Calculated properties

Calculations on cleavage through a sheet of V on Mo sites in the (001) plane of MoSi2 (space group I4/mmm) (C11b structure, 2.44 V per nm² or 1 per 4 primitive cells of the plane, neutral cell, cut between atomic planes 1.33 Å apart, with Si outermost on both sides, with V on the relaxed surface after cleaving) with r²SCAN yield a workfunction (of the face with V) of 4.53 eV. Calculations on the (335) surface of TiN (titanium nitride) (space group Fm-3m) (unreconstructed, vicinal to Ti-ended (111), lowest-energy edge termination in PBEsol at midway chemical potentials, whose least coordinated atom is N with 3 neighbours, with 1.3 more N atoms per period than the crystal and its terraces would have) with GGA-PBEsol (remark: not checked against measurements) yield a workfunction of 4.27 eV. Measurements on TiN (Fm-3m) find a work function of 3.74 eV. With GGA-PBEsol, we obtain for a 2D triangular Rh_10 cluster adsorbed on the (111) facet of Rh (rhodium) (space group Fm-3m) (unreconstructed, one layer high on the crystal's own sites, 6×6 cell, bounded by A steps (square microfacets)) a workfunction of 4.87 eV. With GGA-PBEsol, we obtain for the (3 -1 1) face of Pt (platinum) (space group Fm-3m) (unreconstructed, vicinal to (100)) (remark: not checked against measurements) a workfunction of 5.68 eV. Calculations on the (701) surface of Ni (nickel) (space group Fm-3m) (unreconstructed, vicinal to (100)) with GGA-PBEsol (remark: not checked against measurements) yield a workfunction of 4.89 eV. Measurements on Ni (fcc, Fm-3m) find a work function of 5.15 eV. Calculations on the (6-1-50) surface of Co (cobalt) (space group P6_3/mmc) (unreconstructed, terrace ending in a close pair of planes, vicinal to (10-10), second lowest-energy edge termination in PBEsol, whose least coordinated atom is Co with 5 neighbours) with GGA-PBEsol (remark: not checked against measurements) yield a workfunction of 4.60 eV. Experiment gives Co (phase not stated) a work function of 5 eV (clean surface in vacuum). With r²SCAN, we obtain for GaNi (100) (space group Pm-3m) (17.3 Å slab, relaxed in the 1×1 cell, cut between atomic planes 1.44 Å apart, with Ga outermost on one side and Ni on the other) (remark: r2SCAN probably overstates the clean faces' magnetism) a workfunction (on the side cut with Ga outermost) of 4.40 eV and a workfunction (on the side cut with Ni outermost) of 4.68 eV. With r²SCAN, we obtain for TiRu (100) (space group Pm-3m) (15.3 Å slab, with a stepped cut in a cell of 3.07 × 6.13 Å) (remark: r2SCAN probably overstates the clean faces' magnetism) a workfunction of 3.61 eV. With r2SCAN+rVV10 on rescaled PBEsol geometries, we obtain for the (7 5 -1) face of Ir (iridium) (space group Fm-3m) (unreconstructed, vicinal to (110)) (remark: not checked against measurements) a workfunction of 5.05 eV. With r²SCAN, we obtain for cleavage fracture on a (100) plane decorated with Ag_Mo substitutional defects in Mo (molybdenum) (space group Im-3m) (2.52 Ag per nm² or 1 per 4 primitive cells of the plane, neutral cell, cut between atomic planes 1.58 Å apart, with Ag on the relaxed surface after cleaving) (remark: r2SCAN probably overstates the clean faces' magnetism) a workfunction (of the face with Ag) of 3.77 eV. With r²SCAN, we obtain for the (0001) surface of VSi2 (vanadium disilicide) (space group P6_222) (C40 structure, 19.0 Å slab, relaxed in the 1×1 cell, cut between atomic planes 2.11 Å apart, with V and Si outermost on both sides) (remark: r2SCAN probably overstates the clean faces' magnetism) a workfunction of 4.04 eV. As measured, VSi2 (P6222) has a work function of 3.2 eV (298 K). With r²SCAN, we obtain for cleavage fracture on a (10-10) plane decorated with Pt_Ta substitutional defects in TaN (tantalum nitride) (space group P-6m2) (WC-type structure, 2.95 Pt per nm² or 1 per 4 primitive cells of the plane, neutral cell, cut between atomic planes 1.70 Å apart, with N outermost on one side and Ta on the other, with Pt on the relaxed surface after cleaving) (remark: r2SCAN probably overstates the clean faces' magnetism; the clean faces are a reconstruction, which may need heat to form) a workfunction (of the face with Pt, on the side cut with Ta outermost) of 4.61 eV.